Calculated properties

compound; space group; case; functional; E(ε) − E(0) [meV/atom]; uniaxial stress (+ tensile, − compressive) [GPa]
GaAlN2; R-3m; +0.8% uniaxial strain along [0001]; DFT (PBE); 0.937; 4.318